At the DFT-r2SCAN level, Cd₄Hg₃S₆Se (R3m) shows a theoretical direct gap Eg,dir of 0.367 eV.
According to vdW-DF-C09, AuGaGeSe₄ (I4̄) has a hole effective mass (harmonic mean over directions) of 0.145 m0, a Voigt–Reuss–Hill shear modulus of 19.60 GPa, a VRH-averaged elastic modulus E of 50.99 GPa, an elastic modulus C11 of 58.56 GPa and an elastic modulus C12 of 33.38 GPa.